First-principles data

Compound & Space group & System & Method & Result \\
\hline
Ta2AlC & P63/mmc & V migration by the interstitial mechanism & DFT (r2SCAN) & magnetic moment of V in the lowest-energy state 0 μ_B; defect-induced volume change upon relaxation, lowest-energy state 12.0 Å^3; shortest V-Al distance in the lowest-energy state 2.31 Å; shortest V-Ta distance in the lowest-energy state 2.64 Å \\
Ti$_5$Si$_3$ & P6$_3$/mcm, no. 193 & vanadium in an interstitial position & DFT (r2SCAN) & local magnetic moment on V 0 μ_B; relaxation volume ΔV$_{rel}$ 13.2 Å^3; shortest V-Ti interatomic distance 2.44 Å; shortest V-Si interatomic distance 3.15 Å \\
OsAl & Pm$\bar{3}$m, no. 221 & Os-site vanadium & PBEsol on r2SCAN geometries & local magnetic moment on V 0 μ_B \\